Relaxed structures from a DFT study of these cases:
- an O vacancy with added H near the interface of Al2O3 on In-terminated InAs(001)
- an O vacancy near the interface of Al2O3 on In-terminated InAs(001)

They can include metastable forms and reference structures, such as a clean host or a free molecule. Learned potentials proposed many of the starting structures, and made any amorphous part.

A periodic cell (Al62As40H3In48O103, charge +3), relaxed in HSE06:
256
Lattice="12.2171 0 0 0 12.2171 0 -0.1269 -0.2775 28.9809" pbc="T T T"
In 3.262 5.474 0.049
O 10.163 10.042 0.033
In 2.677 0.21 0.341
In 6.307 8.761 0.508
In 6.13 3.039 0.646
In 8.961 6.154 0.554
In 11.944 9.049 0.589
In 9.254 11.835 0.659
As 1.412 4.157 1.477
As 4.484 7.295 1.663
As 1.506 10.568 1.794
As 10.757 1.319 1.918
As 4.438 1.445 1.875
As 7.45 10.562 2.021
As 7.603 4.559 2.119
As 10.658 7.368 2.097
In 3.036 8.92 3.205
In 2.889 2.935 3.348
In 0.096 5.745 3.254
In 9.168 2.883 3.379
In 9.076 8.974 3.428
In 0.054 12.014 3.449
In 5.923 12.093 3.444
In 5.949 5.984 3.489
As 1.564 7.357 4.785
As 7.615 1.316 4.871
As 4.488 4.341 4.924
As 10.759 4.325 4.889
As 4.502 10.398 4.87
As 10.695 10.454 4.903
As 1.542 1.322 4.96
As 7.586 7.432 4.963
In 0.006 8.843 6.338
In 6.074 2.801 6.399
In 9.165 5.833 6.366
In 3.026 5.893 6.422
In 6.073 8.946 6.435
In 3.034 11.929 6.418
In 9.129 11.963 6.378
In 12.177 2.777 6.451
As 4.616 1.194 7.942
As 10.651 1.227 7.944
As 1.538 4.294 7.918
As 7.653 4.279 7.921
As 4.627 7.336 7.95
As 10.734 7.3 7.915
As 1.517 10.366 7.922
As 7.642 10.425 7.945
In 3.047 2.728 9.381
In 9.173 8.825 9.373
In 3.113 8.878 9.403
In -0.028 11.895 9.407
In 9.118 2.715 9.466
In 0.011 5.742 9.455
In 6.132 5.766 9.458
In 6.149 11.915 9.501
As 1.492 1.244 10.938
As 1.669 7.239 10.884
As 10.676 10.351 10.92
As 10.748 4.137 10.988
As 4.604 4.151 10.961
As 7.732 7.248 10.952
As 4.63 10.344 11.016
As 7.659 1.189 11.093
In 0.116 8.811 12.221
In 3.056 11.964 12.368
In 3.114 5.684 12.451
In 9.249 5.674 12.453
In 6.175 8.708 12.452
In 9.227 11.837 12.544
In 12.159 2.587 12.609
In 6.032 2.651 12.582
As 11.007 7.199 13.743
As 1.516 10.384 13.824
As 7.72 4.107 13.99
As 4.828 6.961 13.999
As 7.611 10.306 14.011
As 1.505 4.242 14.104
As 10.891 0.859 14.245
As 4.532 1.012 14.187
In 3.409 8.962 14.705
H 8.402 7.099 14.965
In 9.459 8.801 15.026
In 8.945 2.202 15.287
In 2.877 2.526 15.454
In 0.072 5.869 15.598
In 7.046 6.06 15.59
In 6.024 11.586 15.73
In 0.15 11.291 15.871
O 7.275 1.096 15.961
O 10.994 9.748 16.225
O 4.627 9.778 16.174
O 6.675 7.769 16.753
O 10.934 5.337 16.936
O 1.347 6.973 16.992
O 1.296 0.312 17.245
Al 5.139 8.446 17.215
O 8.87 2.631 17.312
O 9.422 7.836 17.435
O 8.507 10.028 17.438
O 2.331 2.809 17.458
O 8.041 5.303 17.518
O 1.281 9.949 17.456
O 4.27 6.945 17.562
Al 7.192 1.331 17.704
Al 9.636 6.104 17.69
O 11.383 1.869 17.772
Al 10.394 9.373 17.822
O 6.003 -0.031 17.887
Al 7.763 8.492 17.894
Al 0.825 1.832 18.037
Al 2.697 6.476 18.029
Al 0.97 8.377 18.049
Al 8.15 3.781 18.389
Al 1.82 11.302 18.414
O 5.871 9.479 18.519
O 8.527 0.625 18.636
O 6.604 2.841 18.582
H 5.168 5.396 18.571
Al 9.928 1.845 18.69
Al 8.677 11.161 18.729
O 10.437 10.877 18.826
O 11.65 8.518 18.895
Al 5.109 11.088 18.906
O 3.439 11.255 18.859
Al 2.75 3.269 19.133
O 2.485 5.059 19.138
O 2.266 7.803 19.181
O 5.576 5.163 19.424
O 9.713 5.977 19.442
O 7.501 7.698 19.487
O 1.409 2.294 19.712
O 9.057 3.119 19.775
O 0.787 11.68 19.905
Al 5.804 3.42 20.047
O 8.002 10.224 20.008
O 4.152 2.754 20.11
Al 6.245 6.632 20.13
Al 11.207 11.636 20.204
O 10.589 1.054 20.297
O 11.414 3.568 20.263
O 0.064 6.307 20.312
Al 6.491 9.235 20.348
Al 10.927 5.171 20.424
O 5.107 7.913 20.39
Al 3.375 8.065 20.533
Al 11.513 7.967 20.607
Al 1.666 5.669 20.672
O 5.477 10.759 20.703
Al 8.894 6.752 20.854
O 9.785 8.257 21.039
Al 0.46 2.848 21.242
Al 9.998 2.481 21.276
O 2.883 9.547 21.268
Al 1.562 -0.005 21.448
O 7.327 6.168 21.393
O 6.659 3.671 21.535
O 2.911 6.636 21.457
Al 8.885 9.828 21.515
O 10.573 10.632 21.546
O 3.316 0.134 21.566
O 5.896 1.191 21.614
Al 4.164 1.713 21.677
O 1.494 4.265 21.717
O 10.012 5.66 21.843
Al 4.056 10.714 21.931
O 0.256 8.377 21.966
O 7.277 8.896 22.025
O 0.962 1.42 22.189
O 8.245 11.307 22.34
Al 6.578 11.885 22.304
O 8.754 1.834 22.393
O 0.801 11.016 22.476
Al 7.036 2.294 22.61
O 11.234 2.839 22.569
Al 1.609 9.437 22.555
Al 6.963 5.244 22.854
O 5.131 5.26 22.926
O 3.797 2.76 22.963
Al 3.871 6.514 22.964
O 4.733 7.994 23.117
Al 11.392 10.85 23.131
O 5.34 11.019 23.146
Al 8.956 0.314 23.488
O 8.443 4.522 23.542
Al 1.311 4.659 23.483
O -0.025 5.748 23.467
Al 6.424 8.226 23.464
O 10.819 0.284 23.554
Al 10.269 5.317 23.625
O 2.997 10.483 23.612
Al -0.086 1.666 23.661
O 7.11 0.717 23.772
Al -0.039 7.59 23.838
O 1.771 8.301 23.849
Al 4.717 3.836 23.924
O 6.335 3.039 24.131
O 2.72 5.638 24.057
O 7.072 6.681 24.076
O 11.506 9.456 24.191
O 0.919 3.202 24.347
O 10.355 6.981 24.311
Al 4.262 11.369 24.467
O 4.484 0.759 25.026
O 6.502 9.155 25.016
O 8.873 11.411 24.958
Al 8.312 3.734 25.134
Al 2.653 9.248 25.092
O 0.652 0.926 25.251
Al 6.46 1.365 25.346
O 10.069 4.245 25.271
O 4.492 4.656 25.537
Al 7.456 10.518 25.593
Al 3.337 6.022 25.741
O 0.338 7.6 25.692
O 3.563 7.811 25.763
O 4.18 10.225 25.809
O 8.155 2.091 25.858
Al 1.257 2.503 25.925
Al 7.264 6.488 25.875
Al 11.97 9.351 25.942
O 1.418 10.204 26.035
Al 10.413 7.01 26.059
O 7.226 4.703 26.189
O 6.414 11.808 26.212
Al 5.163 8.513 26.265
O 11.366 11.006 26.415
O 8.72 7.182 26.526
Al 0.68 11.833 26.454
Al 4.065 1.47 26.598
O 5.602 2.337 26.642
Al 9.682 11.247 26.558
O 2.761 2.501 26.676
O 5.824 6.97 26.692
Al 5.625 4.118 26.785
Al 10.871 4.1 26.842
O 10.705 8.53 26.939
O 11.37 5.785 27.029
O 8.422 10.027 26.96
O 0.144 3.189 27.061
O 2.255 5.719 27.084
Al 5.083 11.071 27.141
Al 0.72 6.668 27.177
Al 8.685 1.848 27.595
O 4.004 0.07 27.722
O 9.455 0.267 27.724
Al 9.104 8.641 27.817
O 5.475 9.503 27.776
O 10.022 2.954 27.892
O 0.966 0.434 28.01
H 9.117 5.104 28.045
O 4.976 4.277 28.41
O 0.921 7.663 28.531
O 7.459 1.68 28.77
In 11.906 2.113 28.843
O 8.035 7.771 28.97

A periodic cell (Al62As40H3In48O103, charge +3), relaxed in HSE06:
256
Lattice="12.2171 0 0 0 12.2171 0 -0.1269 -0.2775 28.9809" pbc="T T T"
In 3.262 5.468 0.047
O 10.158 10.038 0.036
In 2.68 0.207 0.339
In 6.305 8.754 0.505
In 6.132 3.031 0.642
In 8.961 6.148 0.551
In 11.942 9.045 0.579
In 9.248 11.833 0.656
As 1.412 4.154 1.478
As 4.482 7.29 1.663
As 1.505 10.564 1.789
As 10.754 1.314 1.92
As 4.438 1.444 1.876
As 7.447 10.557 2.019
As 7.603 4.555 2.116
As 10.659 7.365 2.093
In 0.099 5.746 3.249
In 3.035 8.919 3.199
In 2.889 2.936 3.347
In 9.169 2.883 3.376
In 9.078 8.973 3.422
In 0.056 12.01 3.446
In 5.924 12.092 3.441
In 5.951 5.982 3.485
As 1.564 7.359 4.784
As 7.615 1.317 4.869
As 4.49 4.341 4.924
As 10.76 4.327 4.886
As 4.5 10.398 4.867
As 10.695 10.453 4.901
As 1.542 1.321 4.958
As 7.587 7.432 4.959
In 0.007 8.845 6.336
In 6.076 2.802 6.396
In 12.178 2.779 6.446
In 9.169 5.837 6.36
In 3.029 5.897 6.416
In 6.073 8.948 6.428
In 3.035 11.93 6.415
In 9.131 11.965 6.373
As 4.617 1.194 7.941
As 10.651 1.231 7.941
As 1.542 4.298 7.911
As 7.656 4.284 7.917
As 4.628 7.341 7.947
As 10.734 7.304 7.915
As 1.518 10.369 7.922
As 7.64 10.428 7.939
In 3.049 2.734 9.373
In 0.019 5.748 9.447
In 9.17 8.832 9.367
In 3.116 8.883 9.402
In -0.028 11.901 9.402
In 9.121 2.723 9.46
In 6.136 5.773 9.452
In 6.15 11.915 9.498
As 1.493 1.252 10.932
As 1.672 7.245 10.885
As 10.669 10.36 10.915
As 10.759 4.141 10.981
As 4.609 4.158 10.953
As 7.731 7.258 10.953
As 4.636 10.343 11.021
As 7.658 1.198 11.087
In 0.112 8.821 12.209
In 3.129 5.694 12.445
In 9.26 5.683 12.434
In 3.054 11.969 12.356
In 6.178 8.707 12.469
In 9.226 11.853 12.54
In -0.052 2.595 12.608
In 6.028 2.654 12.574
As 11.003 7.214 13.742
As 1.5 10.405 13.812
As 7.744 4.099 13.963
As 4.833 6.952 14.022
As 7.606 10.328 14.017
As 1.528 4.243 14.092
As 10.891 0.871 14.245
As 4.522 1.022 14.18
In 3.392 8.962 14.644
H 8.375 7.165 14.95
In 9.48 8.846 15.018
In 8.954 2.213 15.309
In 2.879 2.529 15.474
In 0.103 5.881 15.568
In 7.125 6.022 15.594
In 6.028 11.634 15.727
In 0.154 11.324 15.875
O 7.269 1.131 15.974
O 4.604 9.76 16.134
O 11.01 9.766 16.228
O 6.663 7.699 16.81
O 11.038 5.332 16.966
O 1.394 7.003 16.976
O 1.307 0.345 17.236
Al 5.184 8.511 17.187
O 8.881 2.646 17.323
O 9.477 7.804 17.425
O 1.3 9.983 17.447
O 8.516 9.975 17.445
O 2.328 2.84 17.465
O 8.12 5.294 17.471
O 4.283 6.868 17.561
Al 7.189 1.345 17.727
Al 9.712 6.074 17.691
O 11.383 1.868 17.772
Al 10.42 9.364 17.825
O 6.015 -0.039 17.884
Al 7.823 8.415 17.898
Al 0.824 1.856 18.045
H 4.903 6.225 17.999
Al 1.011 8.413 18.043
Al 2.633 6.431 18.078
Al 8.139 3.792 18.402
Al 1.827 11.338 18.413
O 5.834 9.488 18.515
O 8.541 0.61 18.613
O 6.615 2.842 18.596
Al 9.927 1.849 18.691
Al 8.673 11.143 18.718
O 10.437 10.866 18.827
O 11.691 8.521 18.891
Al 5.11 11.104 18.927
O 3.445 11.302 18.85
Al 2.767 3.27 19.147
O 2.336 7.832 19.148
O 2.437 5.052 19.169
O 5.565 5.209 19.323
O 9.726 5.972 19.442
O 7.511 7.686 19.494
O 1.42 2.293 19.718
O 9.07 3.124 19.779
O 0.79 11.69 19.901
Al 5.772 3.588 19.993
O 7.99 10.224 20.005
O 4.166 2.772 20.111
Al 6.238 6.562 20.104
Al 11.207 11.637 20.202
O 10.591 1.056 20.295
O 11.432 3.576 20.267
O 0.072 6.312 20.32
Al 6.492 9.206 20.345
Al 10.931 5.172 20.438
O 5.122 7.891 20.367
Al 11.521 7.972 20.607
Al 3.402 8.062 20.557
Al 1.651 5.652 20.721
O 5.472 10.737 20.704
Al 8.889 6.76 20.845
O 9.791 8.263 21.015
Al 9.995 2.477 21.28
Al 0.462 2.84 21.252
O 2.886 9.547 21.268
Al 1.571 -0.001 21.448
O 7.333 6.182 21.401
O 6.637 3.672 21.528
O 2.9 6.638 21.466
Al 8.883 9.829 21.508
O 10.576 10.631 21.542
O 3.325 0.139 21.56
O 5.907 1.157 21.629
Al 4.197 1.721 21.654
O 1.496 4.248 21.749
O 10.015 5.675 21.846
Al 4.061 10.718 21.929
O 0.259 8.38 21.968
O 7.285 8.894 22.025
O 0.961 1.414 22.198
O 8.254 11.3 22.347
Al 6.586 11.872 22.327
O 8.752 1.83 22.395
O 0.802 11.016 22.469
Al 7.029 2.288 22.582
O 11.233 2.833 22.571
Al 1.614 9.44 22.558
Al 6.961 5.228 22.833
O 5.127 5.255 22.937
O 3.814 2.742 22.962
Al 3.872 6.505 22.969
O 4.733 7.99 23.097
Al 11.394 10.847 23.128
O 5.341 11.003 23.153
Al 8.957 0.311 23.494
O 8.447 4.524 23.536
Al 1.306 4.654 23.508
O -0.024 5.749 23.468
Al 6.426 8.214 23.455
O 10.82 0.28 23.558
Al 10.256 5.32 23.626
O 2.992 10.483 23.614
Al -0.088 1.659 23.667
O 7.119 0.704 23.784
Al -0.036 7.589 23.841
O 1.771 8.3 23.85
Al 4.728 3.821 23.921
O 6.353 3.03 24.129
O 2.715 5.638 24.066
O 7.067 6.671 24.075
O 11.51 9.456 24.193
O 10.356 6.981 24.315
O 0.912 3.195 24.363
Al 4.26 11.366 24.467
O 4.488 0.753 25.033
O 6.503 9.144 25.014
O 8.879 11.401 24.962
Al 8.303 3.725 25.122
Al 2.653 9.244 25.095
O 0.651 0.917 25.258
Al 6.466 1.358 25.347
O 10.061 4.241 25.273
O 4.49 4.64 25.537
Al 7.458 10.509 25.59
Al 3.345 6.014 25.744
O 0.342 7.597 25.695
O 3.568 7.804 25.758
O 4.18 10.22 25.809
O 8.158 2.085 25.862
Al 1.256 2.49 25.937
Al 7.263 6.48 25.87
Al 11.97 9.345 25.944
O 1.419 10.197 26.041
Al 10.41 7.001 26.063
O 7.226 4.695 26.188
O 6.418 11.799 26.216
Al 5.167 8.505 26.261
O 11.366 10.996 26.424
O 8.716 7.176 26.528
Al 0.679 11.824 26.459
Al 4.07 1.464 26.602
O 5.606 2.33 26.646
Al 9.682 11.24 26.561
O 2.76 2.487 26.69
O 5.821 6.959 26.692
Al 5.627 4.113 26.784
Al 10.867 4.093 26.841
O 10.707 8.52 26.946
O 11.372 5.777 27.028
O 8.421 10.02 26.962
O 0.141 3.182 27.067
O 2.259 5.714 27.086
Al 5.085 11.063 27.139
Al 0.722 6.661 27.178
Al 8.685 1.843 27.596
O 4.008 0.062 27.726
O 9.459 0.263 27.725
Al 9.101 8.634 27.817
O 5.475 9.493 27.775
O 10.02 2.95 27.897
O 0.964 0.428 28.015
H 9.117 5.098 28.044
O 4.978 4.271 28.411
O 0.923 7.649 28.537
O 7.465 1.668 28.778
In 11.899 2.106 28.845
O 8.035 7.766 28.974

A periodic cell (Al62As40H3In48O103, charge +1), relaxed in HSE06:
256
Lattice="12.2171 0 0 0 12.2171 0 -0.1269 -0.2775 28.9809" pbc="T T T"
In 3.271 5.479 0.024
In 2.651 0.188 0.32
In 6.315 8.756 0.501
In 6.14 3.042 0.631
In 8.961 6.138 0.587
In 11.943 9.045 0.565
In 9.274 11.798 0.645
As 1.398 4.196 1.456
As 4.47 7.324 1.668
As 1.478 10.582 1.807
As 10.752 1.346 1.879
As 4.414 1.474 1.851
As 7.443 10.582 2.009
As 7.568 4.579 2.148
As 10.643 7.412 2.114
In 3.042 8.973 3.239
In 2.892 3 3.336
In 0.104 5.806 3.269
In 9.179 2.925 3.39
In 5.932 12.154 3.437
In 5.938 6.04 3.516
In 9.075 9.033 3.461
In 0.044 12.081 3.456
As 1.545 7.438 4.82
As 7.601 1.393 4.891
As 4.453 4.427 4.949
As 10.748 4.408 4.903
As 4.497 10.494 4.889
As 10.673 10.548 4.927
As 1.528 1.414 4.957
As 7.563 7.516 4.985
In 6.065 2.908 6.427
In 9.166 5.945 6.401
In -0.006 8.957 6.384
In 3.04 12.059 6.446
In 9.128 12.07 6.436
In -0.019 2.897 6.483
In 3.027 6.007 6.482
In 6.073 9.055 6.476
As 7.622 4.426 7.942
As 1.516 10.502 7.935
As 4.583 1.353 7.988
As 10.66 1.368 7.971
As 1.528 4.429 7.979
As 4.611 7.485 8.004
As 10.693 7.45 7.966
As 7.614 10.559 7.997
In 0.008 12.057 9.447
In 3.059 2.914 9.5
In 9.122 2.889 9.481
In 0.014 5.927 9.509
In 6.127 5.923 9.534
In 9.137 8.979 9.478
In 3.119 9.068 9.479
In 6.11 12.066 9.558
As 1.663 7.439 10.932
As 10.684 10.55 10.949
As 1.544 1.354 11.015
As 10.719 4.335 11.007
As 7.619 1.406 11.075
As 4.601 4.375 11.081
As 7.649 7.448 11.066
As 4.563 10.586 11.114
In 0.178 9.079 12.289
In 9.263 5.902 12.518
In 9.18 12.066 12.512
In -0.031 2.775 12.572
In 3.1 5.945 12.591
In 6.007 8.903 12.577
In 3.138 0.035 12.667
In 6.043 2.823 12.687
As 11.043 7.439 13.743
As 7.631 10.502 13.953
As 1.419 10.704 13.954
As 1.514 4.33 14.056
As 7.709 4.368 14.056
As 10.698 1.234 14.213
As 4.599 7.371 14.24
As 4.706 1.301 14.433
In 9.423 8.973 15.041
H 8.491 7.27 15.224
In 3.044 9.323 15.357
In 0.106 5.953 15.505
In 8.94 2.608 15.573
In 3.235 3.16 15.636
In 6.891 6.282 15.656
In 12.006 11.775 15.807
In 6.421 11.63 16.016
O 7.411 1.358 16.294
O 11.013 9.941 16.259
O 4.74 10.1 16.311
H 3.706 4.765 16.642
O 10.857 5.854 16.823
O 6.723 8.032 16.782
O 1.524 6.674 16.937
O 1.384 -0.047 17.169
Al 5.164 8.648 17.237
O 8.047 10.47 17.234
O 7.947 5.436 17.387
O 1.832 9.483 17.424
O 2.42 2.52 17.46
O 9.422 3.102 17.544
Al 9.454 6.371 17.575
O 4.164 7.304 17.564
O 11.573 1.43 17.699
O 9.373 8.177 17.667
Al 3.007 6.043 17.799
Al 10.713 9.338 17.861
Al 1.044 1.49 17.998
Al 7.253 1.456 18.037
Al 7.688 8.855 18.025
Al 1.22 7.999 18.061
O 6.098 0.126 18.21
Al 1.944 10.992 18.331
Al 8.401 4.096 18.577
O 5.878 9.552 18.62
Al 8.687 11.307 18.625
O 8.743 0.81 18.726
Al 10.351 2.102 18.777
O 6.924 3.026 18.779
O 10.403 10.816 18.767
O 11.9 8.452 18.853
O 2.515 4.795 19.047
Al 5.155 11.152 19.042
O 3.481 11.261 18.965
Al 2.848 3.059 19.107
O 9.475 5.689 19.273
O 2.209 7.283 19.329
O 7.443 7.671 19.448
O 5.392 5.134 19.452
O 1.595 1.926 19.709
O 11.7 3.426 19.689
O 8.069 10.106 19.816
O 0.809 11.465 19.773
Al 6.166 6.529 19.973
O 4.273 2.603 20.075
O 9.325 3.272 20.066
Al 5.802 3.579 20.059
Al 11.248 11.552 20.122
Al 10.777 4.816 20.25
O 12.126 6.079 20.187
O 10.751 1.015 20.346
Al 1.654 5.621 20.428
O 5.107 7.861 20.416
Al 6.471 9.12 20.369
Al 11.545 7.746 20.523
Al 3.381 7.841 20.531
Al 8.844 6.65 20.74
O 5.547 10.7 20.802
O 9.811 8.128 20.853
Al 0.47 2.716 21.006
O 2.897 9.379 21.219
Al 1.59 -0.062 21.28
O 7.283 6.09 21.295
Al 9.901 2.223 21.396
Al 8.92 9.731 21.377
O 1.429 4.177 21.543
O 2.902 6.44 21.488
O 10.579 10.546 21.452
O 3.333 0.019 21.57
O 5.908 1.036 21.649
Al 4.202 1.604 21.62
O 6.645 3.561 21.611
O 9.99 5.55 21.701
O 0.239 8.221 21.899
Al 4.029 10.575 21.943
O 7.328 8.823 21.989
O 0.925 1.32 22.08
O 8.249 11.204 22.247
O 11.247 2.84 22.348
O 0.813 10.93 22.332
Al 6.542 11.703 22.284
O 8.696 1.689 22.501
Al 1.576 9.323 22.46
Al 6.966 2.143 22.634
Al 6.965 5.141 22.748
O 3.809 2.643 22.919
Al 3.883 6.373 22.942
O 5.153 5.144 22.973
Al 11.412 10.8 23.023
O 4.739 7.866 23.128
O 5.316 10.86 23.181
Al 1.291 4.57 23.303
O -0.055 5.652 23.403
Al 6.439 8.13 23.42
Al 8.909 0.143 23.5
O 10.799 0.228 23.46
Al -0.075 1.614 23.533
O 8.434 4.431 23.488
Al 10.247 5.25 23.499
O 2.961 10.381 23.578
Al -0.05 7.49 23.749
O 7.078 0.514 23.807
O 1.733 8.217 23.79
Al 4.711 3.708 23.91
O 2.687 5.51 24.02
O 7.114 6.597 24.01
O 11.506 9.415 24.094
O 6.306 2.86 24.172
O 0.888 3.118 24.219
O 10.326 6.909 24.216
Al 4.214 11.281 24.445
O 4.462 0.655 25.032
O 6.496 9.056 24.991
Al 2.62 9.151 25.031
O 8.879 11.265 24.953
Al 8.308 3.638 25.078
O 0.639 0.856 25.165
O 10.068 4.147 25.191
Al 6.442 1.263 25.345
O 4.454 4.538 25.524
O 0.285 7.534 25.625
Al 7.421 10.432 25.579
Al 3.296 5.912 25.69
O 3.522 7.712 25.723
O 8.149 2.001 25.837
Al 1.248 2.437 25.809
Al 7.258 6.396 25.804
Al 11.942 9.303 25.846
O 4.146 10.129 25.782
Al 10.397 6.954 25.967
O 1.393 10.136 25.97
O 7.221 4.609 26.139
Al 5.135 8.409 26.209
O 6.394 11.717 26.238
O 11.35 10.955 26.363
Al 0.664 11.777 26.387
O 8.708 7.08 26.492
Al 4.047 1.384 26.589
O 2.733 2.404 26.601
O 5.807 6.865 26.614
Al 9.663 11.126 26.576
O 5.585 2.244 26.664
Al 10.883 4.035 26.746
Al 5.617 4.038 26.752
O 10.646 8.502 26.82
O 0.163 3.143 26.966
O 11.341 5.729 26.962
O 8.357 9.948 26.97
O 2.225 5.67 27.063
Al 0.687 6.621 27.12
Al 5.04 10.97 27.114
Al 8.691 1.794 27.561
O 3.976 -0.022 27.715
O 9.422 0.192 27.7
O 5.433 9.396 27.742
O 10.048 2.891 27.813
Al 9.082 8.557 27.759
O 0.945 0.379 27.956
H 9.162 5.033 28.121
O 4.973 4.252 28.381
O 0.862 7.646 28.459
O 7.501 1.712 28.781
In 11.922 2.091 28.768
O 10.046 9.739 28.924
O 8.027 7.732 28.951
